First-principles data

## lone Rh adatom at a square-microfaceted A step on Ag(111)
r²SCAN+rVV10 results
remark: the adatom is metastable, as it's lower once it enters or rearranges the surface
d(Ag)_min at the bottom of the step: 2.63 Å
atoms-in-molecules (Bader) charge at the step foot: -0.20 e
unsigned Hirshfeld atomic spin moment at the foot of the step: 0.00 μB